According to ωB97X-D3(BJ), gaseous WO2(OMe)2⁺ (doublet, cation of: dimethoxodioxotungsten) has a shortest distance from the central tungsten atom to a ligand oxygen atom of 1.678 angstrom, a max. central atom-ligand distance d(W-O) of 1.864 angstrom, an O-W-O bond angle (min.) of 102 deg and a maximum O–W–O valence angle of 111 deg.

According to ωB97X-D3(BJ), gaseous WOCl4(OMe2)⁺ (doublet, cation of: tetrachloro(dimethyl ether)oxotungsten) has a shortest distance from the central tungsten atom to a ligand oxygen atom of 1.657 angstrom, a max. central atom-ligand distance d(W-O) of 2.314 angstrom, a shortest distance from the central tungsten atom to a ligand chlorine atom of 2.217 angstrom, a max. central atom-ligand distance d(W-Cl) of 2.413 angstrom, a Cl-W-Cl bond angle (min.) of 63 deg and a maximum Cl–W–Cl valence angle of 154 deg.